First-principles data

formula & symmetry & case & method & remark & E$_{surf}$ [J m⁻²] \\
\hline
Al2Ti2SnGeSiO13 & P3 & (11-20) surface & r2SCAN meta-GGA & - & 1.39 \\
hexagonal MgCu$_{2}$Sn & P6$_{3}$/mmc, no. 194 & (20-21) surface & r2SCAN meta-GGA & - & 0.85 \\
rhombohedral HfTa$_{3}$O$_{6}$ & R-3, no. 148 & (21-34) surface & r2SCAN meta-GGA & - & 1.59 \\
orthorhombic Li$_{4}$Ag$_{3}$Se & Cmcm, no. 63 & (041) surface & r2SCAN meta-GGA & - & 0.64 \\
YTaRhIrSb2 (112) & I212121 & - & r2SCAN meta-GGA & may be polar & 1.69 \\
ScMo3O7(OH) & P63mc & (10-12) surface & r2SCAN+U & may be polar & 1.50 \\
triclinic Cu$_{2}$ZnGaAlSe$_{5}$ & P1, no. 1 & (111) surface & r2SCAN meta-GGA & - & 0.45 \\
orthorhombic Dy$_{4}$MgAl$_{3}$B$_{16}$ & Pmm2, no. 25 & (101) surface & r2SCAN meta-GGA & - & 2.27 \\
tetragonal Mg$_{4}$Cu$_{3}$AgSb$_{4}$ & I-4c2, no. 120 & (110) surface & r2SCAN+rVV10 & - & 0.78 \\
Ir2AlSb3Te2 & Pc & (001) surface & r2SCAN meta-GGA & may be polar & 0.81 \\
Hf2TiPt3Zn3 & Cmcm & (023) surface & r2SCAN meta-GGA & - & 1.88 \\
hexagonal Ba$_{3}$O & P6$_{3}$/mcm, no. 193 & (11-20) surface & r2SCAN+rVV10 & - & 0.36 \\